DFT results

compound; space group; system; method; remark; result
gallium(III) arsenide; F-43m; ordered alloy formed by replacing 1 out of every 8 Ga atoms with Al, charge-neutral Ga7AlAs8 cell with F-43m symmetry, under [111] uniaxial tensile stress, remaining stresses zero; r²SCAN; -; "ε_trans (⊥ load, ⊥ [1-10]) at ε_axial = +15% -1.4 %; ε_trans (⊥ load, ⊥ [1-10]) at ε_axial = +17.5% -1.4 %"
Ge; Fd-3m; ordered alloy with Sn on 1 of 2 Ge sites, neutral GeSn cell of symmetry F-43m, in tension along [111], other stresses relaxed; r²SCAN; -; "[1-10] lateral strain at a longitudinal tensile strain of 15% -1.7 %; [1-10] lateral strain at a longitudinal tensile strain of 17.5% -2.0 %; [1-10] lateral strain at a longitudinal tensile strain of 20% -2.3 %; [1-10] lateral strain at a longitudinal tensile strain of 22.5% -2.5 %"
tungsten disilicide; I4/mmm; C11b-type, [100] compression, transverse and shear stresses relaxed; r²SCAN; -; "lateral strain ε_lat parallel to [010] at 0.8% axial shortening 0.2 %; lateral strain ε_lat parallel to [010] at 2% axial shortening 0.5 %; lateral strain ε_lat parallel to [010] at 4% axial shortening 1.0 %; lateral strain ε_lat parallel to [010] at 6% axial shortening 1.7 %; lateral strain ε_lat parallel to [010] at 8% axial shortening 2.4 %; lateral strain ε_lat parallel to [010] at 10% axial shortening 3.2 %"
iridium; Fm-3m; compressed along the [100] axis, cell otherwise free to relax; r²SCAN; past the first instability in r2SCAN; "lateral strain ε_lat parallel to [010] at 10% axial shortening 3.8 %; lateral strain ε_lat parallel to [010] at 12% axial shortening 5.0 %; lateral strain ε_lat parallel to [010] at 14% axial shortening 6.4 %; lateral strain ε_lat parallel to [010] at 15% axial shortening 7.1 %; lateral strain ε_lat parallel to [010] at 16% axial shortening 8.1 %"
Rh; Fm-3m; under a constant hydrostatic pressure of 8 GPa, in tension along [111], other stresses relaxed, stress and strain counted from the hydrostatic state; r²SCAN; run without spin, though a magnetic state lies lower at the highest stress; "ε_trans (⊥ load, ⊥ [1-10]) at ε_axial = +1% -0.2 %; ε_trans (⊥ load, ⊥ [1-10]) at ε_axial = +2.5% -0.5 %; ε_trans (⊥ load, ⊥ [1-10]) at ε_axial = +5% -0.9 %; ε_trans (⊥ load, ⊥ [1-10]) at ε_axial = +7.5% -1.3 %"
aluminum nitride; P63mc; WZ phase, relaxed [0001] tensile test, constant P = −2 GPa, σ and ε referenced to the hydrostatic state; r²SCAN; -; "ε_trans (⊥ load, ⊥ [2-1-10]) at ε_axial = +1% -0.2 %; ε_trans (⊥ load, ⊥ [2-1-10]) at ε_axial = +2.5% -0.4 %; ε_trans (⊥ load, ⊥ [2-1-10]) at ε_axial = +5% -0.7 %; ε_trans (⊥ load, ⊥ [2-1-10]) at ε_axial = +7.5% -1.0 %; ε_trans (⊥ load, ⊥ [2-1-10]) at ε_axial = +10% -1.1 %; ε_trans (⊥ load, ⊥ [2-1-10]) at ε_axial = +12.5% -1.2 %"
Cu; Fm-3m; in tension along [111], other stresses relaxed; r²SCAN; past the first instability in r2SCAN; "[1-10] lateral strain at a longitudinal tensile strain of 22.5% -3.0 %; [1-10] lateral strain at a longitudinal tensile strain of 25% -3.2 %; [1-10] lateral strain at a longitudinal tensile strain of 27.5% -3.3 %"
aluminum; Fm-3m; under [221] uniaxial tensile stress; r²SCAN; -; [1-10] lateral strain at a longitudinal tensile strain of 15% -2.5 %
gallium(III) nitride; P63mc; hexagonal wurtzite, compressive loading parallel to [2-1-10], cell otherwise free to deform; r²SCAN; past the first instability in r2SCAN; "lateral strain ε_lat normal to the plane containing the load axis and [0001] at 16% longitudinal compressive strain 4.8 %; lateral strain ε_lat normal to the plane containing the load axis and [0001] at 18% longitudinal compressive strain 5.3 %; lateral strain ε_lat normal to the plane containing the load axis and [0001] at 20% longitudinal compressive strain 5.8 %; lateral strain ε_lat normal to the plane containing the load axis and [0001] at 22% longitudinal compressive strain 6.3 %; lateral strain ε_lat normal to the plane containing the load axis and [0001] at 24% longitudinal compressive strain 7.0 %; lateral strain ε_lat normal to the plane containing the load axis and [0001] at 26% longitudinal compressive strain 7.5 %"
indium(III) phosphide; F-43m; under [100] uniaxial tensile stress; r²SCAN; -; "ε_trans (⊥ load, ⊥ [010]) at ε_axial = +30% -6.5 %; ε_trans (⊥ load, ⊥ [010]) at ε_axial = +32.5% -7.0 %; ε_trans (⊥ load, ⊥ [010]) at ε_axial = +35% -7.6 %; ε_trans (⊥ load, ⊥ [010]) at ε_axial = +37.5% -8.4 %; ε_trans (⊥ load, ⊥ [010]) at ε_axial = +40% -9.8 %"
molybdenum; Im-3m; uniaxial tension along [111] superimposed on a constant hydrostatic pressure of 8 GPa, other stress components relaxed, stress and strain relative to the hydrostatic state; r²SCAN; -; "ε_trans (⊥ load, ⊥ [1-10]) at ε_axial = +1% -0.3 %; ε_trans (⊥ load, ⊥ [1-10]) at ε_axial = +2.5% -0.8 %; ε_trans (⊥ load, ⊥ [1-10]) at ε_axial = +5% -1.6 %; ε_trans (⊥ load, ⊥ [1-10]) at ε_axial = +7.5% -2.3 %; ε_trans (⊥ load, ⊥ [1-10]) at ε_axial = +10% -3.0 %; ε_trans (⊥ load, ⊥ [1-10]) at ε_axial = +12.5% -3.7 %"
TiN; Fm-3m; in compression along [100], other stresses relaxed; r²SCAN; -; lateral strain ε_lat parallel to [010] at 12% axial shortening 2.8 %
tungsten; Im-3m; under [100] uniaxial tensile stress; r²SCAN; -; "ε_trans (⊥ load, ⊥ [010]) at ε_axial = +1% -0.3 %; ε_trans (⊥ load, ⊥ [010]) at ε_axial = +2.5% -0.7 %; ε_trans (⊥ load, ⊥ [010]) at ε_axial = +5% -1.3 %; ε_trans (⊥ load, ⊥ [010]) at ε_axial = +7.5% -2.0 %; ε_trans (⊥ load, ⊥ [010]) at ε_axial = +10% -2.7 %; ε_trans (⊥ load, ⊥ [010]) at ε_axial = +12.5% -3.6 %"
platinum dialuminide; Fm-3m; CaF2-type, under uniaxial tensile stress along [110]; r²SCAN; "past the peak, where the crystal may have given way; past the first instability in r2SCAN"; ε_trans (⊥ load, ⊥ [001]) at ε_axial = +22.5% -27.4 %
aluminum oxide; R-3c; corundum phase, under uniaxial tensile stress in the [10-11] direction; r²SCAN; -; "ε_trans (⊥ load, ⊥ [-12-10]) at ε_axial = +13.9% -4.5 %; ε_trans (⊥ load, ⊥ [-12-10]) at ε_axial = +15% -4.8 %; ε_trans (⊥ load, ⊥ [-12-10]) at ε_axial = +16.2% -5.2 %; ε_trans (⊥ load, ⊥ [-12-10]) at ε_axial = +17.5% -5.6 %"
boron nitride; F-43m; under [110] uniaxial tensile stress; r²SCAN; -; "[001] lateral strain at a longitudinal tensile strain of 1% -0.2 %; [001] lateral strain at a longitudinal tensile strain of 2.5% -0.5 %; [001] lateral strain at a longitudinal tensile strain of 5% -1.0 %; [001] lateral strain at a longitudinal tensile strain of 7.5% -1.5 %; [001] lateral strain at a longitudinal tensile strain of 10% -2.0 %; [001] lateral strain at a longitudinal tensile strain of 12.5% -2.4 %"